Simulation summary

When PtAg3HgCu3 in Pmmm, No. 47 is calculated with r2SCAN+SOC (remark: doubtful: it includes the strain energy of another functional's geometry), the energy of mixing from PtHg4Cu3 and PtAg4Cu3 in the Pmmm structure is -14.43 meV/atom.